Simulation summary

formula	space group	case	functional	remark	result
single Ti vacancy on Si-terminated TiSi(110) (FeB type)	-	surface atoms displaced to the lowest-energy structure found in the as-cut cell	PBEsol	the same calculation in r2SCAN missed its lab check on pure metals' adatoms; a lower path may exist; uses lower magnetic states in which it wasn't relaxed; this form of the face wouldn't be stable in equilibrium	E_m∥, migration barrier in the [001] direction 2.87 eV; Q_∥ (E_f + E_m) for diffusion parallel to [001], stoichiometric crystal at 300 °C 3.67 eV; E_m (⊥ [001]) 3.30 eV; Arrhenius activation energy for diffusion (formation + migration) at right angles to [001], stoichiometric material at 300 °C 4.11 eV
diffusion of the Rh self-interstitial along the coincidence interface of RhAl(110) with O-terminated α-quartz SiO2(0001)	-	10:6 lattice match, 0° rotation, strains of 0.9% and -1.1% in SiO2	r2SCAN	this method missed its lab check; an idealized interface; metastable, as the host can rebuild around the defect; not relaxed in its magnetic state	barrier height for diffusive migration along [1-10] 2.36 eV; migration barrier along the easiest direction, referenced to bulk 1.82 eV; migration barrier in the easiest direction minus the bulk's, plus the segregation energy -4.79 eV
delta-titanium(III) nitride	-	Pd–vacancy pair moving on the Ti sublattice, path: the lowest for long-range travel	r2SCAN	not checked against measurements	activation barrier for hopping 2.93 eV
VN (vanadium(III) nitride)	#187	Al diffusion via vacancies, V-site substitutional–vacancy pair, vacancy also on the V site	PBEsol on r2SCAN geometries	not checked against measurements; a structure wasn't relaxed in its final electronic state; activation energies built on it missed their lab check	migration barrier within the (001) plane 2.74 eV; upper-bound activation energy for migration in three dimensions 3.20 eV; E_saddle,max (solute hops) − E_min (solute–vacancy pair) 1.35 eV
aluminum vacancy on the Al/Ni-terminated (110) face of NiAl in the CsCl structure	-	without surface reconstruction	r2SCAN	this method missed its lab check on pure metals' adatoms	E_m∥, migration barrier in the [001] direction 1.21 eV; Q_∥ (E_f + E_m) for diffusion parallel to [001], stoichiometric crystal at 300 °C 2.87 eV; E_m (⊥ [001]) 1.88 eV; Arrhenius activation energy for diffusion (formation + migration) at right angles to [001], stoichiometric material at 300 °C 3.55 eV
PdAl	P213	Al vacancy	RPBE	the same calculation in r2SCAN missed its lab check on diffusion in compounds	activation barrier for hopping 0.92 eV; sum of defect formation energy and migration barrier, stoichiometric crystal at 300 °C 2.50 eV
diffusion of the Sc vacancy along the coincidence interface of Al3Sc(111) with Ru(0001)	-	heterointerface cell of 3:13 surface cells at 16.1°, Ru lattice strained to fit by 2.7% and 2.7%	RPBE	the same calculation in r2SCAN missed its lab check; an idealized interface	barrier height for diffusive migration along [10-1] 1.89 eV; barrier height for diffusive migration along [-12-1] 1.89 eV; migration barrier along the easiest direction, referenced to bulk -1.34 eV; migration barrier in the easiest direction minus the bulk's, plus the segregation energy -2.08 eV
HfO2	Pca21	K migration by the interstitial mechanism, path: the lowest for long-range travel along one line, charge +1	HSE06	not checked against measurements	activation barrier for hopping 1.65 eV
HfZrO4 (hafnium zirconate)	#7	In diffusing interstitially, an ordered alloy, path: the lowest for long-range travel along one line, charge +3	HSE06	depends on the cell's size; not checked against measurements	activation barrier for hopping 2.32 eV
TiSi2	Fddd	Si vacancy, with a the shortest axis and c the longest	PBEsol	the same calculation in r2SCAN missed its lab check on diffusion in compounds	energy barrier for migration in the a direction, E_m 0.50 eV; diffusion activation energy Q along the a axis, defect formation plus migration, stoichiometric composition at 300 °C 3.22 eV; b-axis migration barrier 0.50 eV; total diffusion barrier along the b axis including defect formation, at stoichiometry and 300 °C 3.22 eV; migration energy along the c axis 0.74 eV; activation energy for diffusion along c (formation + migration), stoichiometric crystal at 300 °C 3.47 eV
Ru (elemental ruthenium)	#194	monovacancy, enlarged supercell, N = 250 sites	r2SCAN	this method missed its lab check on diffusion in compounds, but not in pure metals	E_m in the basal plane 2.39 eV; migration energy along the c axis 2.46 eV
WSi2 (tungsten silicide)	#139	Mg diffusion via vacancies, Si-site substitutional–vacancy pair, vacancy also on the Si site	r2SCAN	not checked against measurements; activation energies built on it missed their lab check	migration barrier within the (001) plane 0.77 eV; upper-bound activation energy for migration in three dimensions 2.18 eV; E_saddle,max (solute hops) − E_min (solute–vacancy pair) 0.42 eV
MoSi2 (moly disilicide)	#139	Au diffusion via vacancies, Si-site substitutional–vacancy pair, vacancy also on the Si site	PBEsol on r2SCAN geometries	not checked against measurements; activation energies built on it missed their lab check	migration barrier within the (001) plane 0.70 eV; upper-bound activation energy for migration in three dimensions 1.84 eV; E_saddle,max (solute hops) − E_min (solute–vacancy pair) 0.20 eV
MoP (molybdenum monophosphide)	#187	Cu diffusion via vacancies, P-site substitutional–vacancy pair, vacancy also on the P site	r2SCAN	not checked against measurements; activation energies built on it missed their lab check	migration barrier within the (001) plane 1.92 eV; upper-bound activation energy for migration in three dimensions 4.19 eV; E_saddle,max (solute hops) − E_min (solute–vacancy pair) 1.13 eV
single Zr vacancy on Si-terminated ZrSi(010) (CrB type)	-	without reconstruction, thermodynamically most stable termination	r2SCAN	this method missed its lab check on pure metals' adatoms; uses lower magnetic states in which it wasn't relaxed	E_m∥, migration barrier in the [001] direction 2.60 eV; Q_∥ (E_f + E_m) for diffusion parallel to [001], stoichiometric crystal at 300 °C 4.89 eV; energy barrier for migration parallel to [001] from the lowest metastable minimum on the path 1.89 eV; E_m (⊥ [001]) 2.77 eV; Arrhenius activation energy for diffusion (formation + migration) at right angles to [001], stoichiometric material at 300 °C 5.06 eV; E_TS − E(lowest metastable state) on the migration path across [001] 2.03 eV
TiC (titanium(IV) carbide)	#225	Ag diffusion via vacancies, C-site substitutional–vacancy pair, vacancy also on the C site	optB86b-vdW on r2SCAN geometries	not checked against measurements; activation energies built on it missed their lab check	barrier to long-range 3D migration 3.04 eV; E_saddle,max (solute hops) − E_min (solute–vacancy pair) 1.74 eV
Mo adatom on Al-terminated A15 Mo3Al(210)	-	without reconstruction, thermodynamically most stable termination	RPBE	the same calculation in r2SCAN missed its lab check on pure metals' adatoms; a lower path may exist; this ideal face wouldn't be stable in equilibrium	E_m (⊥ [001]) 2.30 eV; Arrhenius activation energy for diffusion (formation + migration) at right angles to [001], stoichiometric material at 300 °C 2.64 eV
diffusion of the Ti vacancy along the coincidence interface of C54 TiSi2(001) with bcc Ta(110)	-	matched at 6:15 surface cells, rotated by 10.7°, Ta strained by 1.6% and 0.2%, with a the shortest axis and c the longest	RPBE	the same calculation in r2SCAN missed its lab check; an idealized interface; may depend on the cell's width	barrier height for diffusive migration along [110] 2.32 eV; migration barrier in the plane, perpendicular to [110] 2.32 eV; migration barrier along the easiest direction, referenced to bulk -1.25 eV; migration barrier in the easiest direction minus the bulk's, plus the segregation energy -3.42 eV
Al3Nb (niobium trialuminide)	#139	Nb vacancy defect, Al3Ti-type structure	PBEsol	the same calculation in r2SCAN missed its lab check on diffusion in compounds; a lower path may exist	E_m in the basal plane 4.36 eV; Q⊥c (formation plus migration), stoichiometric crystal at 300 °C 6.10 eV
ZrC (zirconium(IV) carbide)	#225	Cu diffusing interstitially	PBEsol on r2SCAN geometries	not checked against measurements	barrier to long-range 3D migration 1.34 eV; E_sol of Cu at the highest saddle point (μ_Cu = E_bulk) 6.26 eV
fcc Ir	Fm-3m	Zn migration by the vacancy mechanism, path: the lowest for long-range travel, on Ir's site, paired with a vacancy of Ir	r2SCAN	-	activation barrier for hopping 2.44 eV
fluorite-type CoSi2	Fm-3m	Ti migration by the vacancy mechanism, path: the lowest for long-range travel, on Co's site, paired with a vacancy of Co	r2SCAN	not checked against measurements	activation barrier for hopping 2.94 eV; activation volume for migration (positive when the barrier increases with pressure) 7.3 Å^3; dE_m/dε for in-plane biaxial strain, (001) plane (ε > 0 in tension, min. over orientations) -209 meV/%; highest slope of migration energy vs. tensile biaxial strain in the (001) plane among hop orientations 66 meV/%; lower limit over orientations of the slope of hopping barrier versus tensile strain, uniaxial loading along [100] -109 meV/%; highest change in migration barrier per unit tensile strain over all orientations, uniaxial stress along [100] 63 meV/%
NbN (niobium(III) nitride)	#187	Mo diffusing interstitially	HSE06 on r2SCAN geometries	not checked against measurements; a hybrid on so coarse a k-mesh is unreliable in a metal	energy barrier for migration parallel to [001] 1.86 eV
HfB2 (hafnium diboride)	#191	Hf vacancy (Vac_Hf) diffusion, native-atom diffusion, not impurity diffusion	PBEsol on r2SCAN geometries	not checked against measurements; activation energies built on it missed their lab check	migration barrier within the (001) plane 6.75 eV; upper-bound activation energy for migration in three dimensions 9.06 eV
diffusion of the Al vacancy along the Σ5 (210)[001] symmetric tilt grain boundary in L12 Al3Sc	-	-	RPBE	not checked against measurements	barrier height for diffusive migration along [001] 0.53 eV; barrier height for diffusive migration along [1-20] 0.36 eV; migration barrier along the easiest direction, referenced to bulk -0.54 eV; migration barrier in the easiest direction minus the bulk's, plus the segregation energy -1.29 eV
Os (osmium)	#194	Co diffusion via vacancies, Os-site substitutional–vacancy pair, vacancy also on the Os site	optB86b-vdW on r2SCAN geometries	not checked against measurements	migration barrier within the (001) plane 2.72 eV; upper-bound activation energy for migration in three dimensions 2.82 eV; E_saddle,max (solute hops) − E_min (solute–vacancy pair) 2.05 eV; solute–vacancy binding enthalpy at 0 K (positive when the pair is bound) 0.14 eV
Mo (molybdenum)	#229	Al diffusion via vacancies, Mo-site substitutional–vacancy pair, vacancy also on the Mo site	r2SCAN	not checked against measurements	barrier to long-range 3D migration 1.48 eV; E_saddle,max (solute hops) − E_min (solute–vacancy pair) 0.79 eV; solute–vacancy binding enthalpy at 0 K (positive when the pair is bound) 0.07 eV
TaSi2 (tantalum disilicide)	#180	Ag diffusion via vacancies, Si-site substitutional–vacancy pair, vacancy also on the Si site	optB86b-vdW on r2SCAN geometries	not checked against measurements; activation energies built on it missed their lab check	energy barrier for migration parallel to [001] 0.82 eV; upper-bound activation energy for migration in three dimensions 1.03 eV; E_saddle,max (solute hops) − E_min (solute–vacancy pair) 0.66 eV
TaN (tantalum(III) nitride)	#189	Ta vacancy (Vac_Ta) diffusion, native-atom diffusion, not impurity diffusion	optB86b-vdW on r2SCAN geometries	not checked against measurements; activation energies built on it missed their lab check	migration barrier within the (001) plane 3.42 eV; upper-bound activation energy for migration in three dimensions 4.02 eV
monoclinic zirconium(IV) oxide	-	Ti–vacancy pair moving on the Zr sublattice, path: the lowest for long-range travel along one line, charge -4	PBEsol	not checked against measurements	activation barrier for hopping 2.20 eV
diffusion of the Al vacancy along the Σ5 (310)[001] symmetric tilt grain boundary in CsCl-type RuAl	-	-	r2SCAN	not checked against measurements	barrier height for diffusive migration along [001] 0.45 eV; barrier height for diffusive migration along [1-30] 2.74 eV
Al3Cu2	#164	Cu interstitial	PBEsol	the same calculation in r2SCAN missed its lab check on diffusion in compounds; a lower path may exist	migration energy along the c axis 1.69 eV; activation energy for diffusion along c (formation + migration), stoichiometric crystal at 300 °C 2.04 eV